Calculated properties

Calculations on Mg7Zn2 in P-3m1 with r2SCAN meta-GGA yield an interband ε2 (3 eV) of 3.7 and an interband ε2 (5 eV) of 0.65. With r2SCAN meta-GGA, we obtain for NdCrGe3 in P6_3/mmc an interband ε2 (0.5 eV) of 37, an interband ε2 (0.75 eV) of 26, an interband ε2 (1 eV) of 25, an interband ε2 (1.25 eV) of 23, an interband ε2 (1.5 eV) of 26 and an interband ε2 (2 eV) of 27. Calculations on Ni12Pd2Si7 in P-6 with r2SCAN meta-GGA yield an interband ε2 (0.5 eV) of 46, an interband ε2 (0.75 eV) of 24, an interband ε2 (1 eV) of 28, an interband ε2 (1.25 eV) of 23, an interband ε2 (1.5 eV) of 21 and an interband ε2 (2 eV) of 20. Calculations on MgPtGe in F-43m with r2SCAN meta-GGA yield an interband ε2 (3 eV) of 3.4 and an interband ε2 (5 eV) of 6.8. With r2SCAN meta-GGA, we obtain for GdRu3B2 in P6/mmm an interband ε2 (0.5 eV) of 54, an interband ε2 (0.75 eV) of 47, an interband ε2 (1 eV) of 50, an interband ε2 (1.25 eV) of 39, an interband ε2 (1.5 eV) of 23 and an interband ε2 (2 eV) of 14. With r²SCAN+rVV10, we obtain for CaY2Te3 in P-3m1 an interband ε2 (0.5 eV) of 3.9, an interband ε2 (0.75 eV) of 2.4, an interband ε2 (1 eV) of 33, an interband ε2 (1.25 eV) of 14, an interband ε2 (1.5 eV) of 5.7 and an interband ε2 (2 eV) of 2.2. With r2SCAN meta-GGA, we obtain for VRh2Zn in Fm-3m an interband ε2 (3 eV) of 29 and an interband ε2 (5 eV) of 8.0. With r2SCAN meta-GGA, we obtain for Mg2PtZn6 in C2/m an interband ε2 (3 eV) of 12 and an interband ε2 (5 eV) of 4.2.